With r2SCAN, we obtain for Ir4NiLa in #46 an energy above competing phases of 12 meV/atom and a states at Fermi level of 0.90 per eV per atom.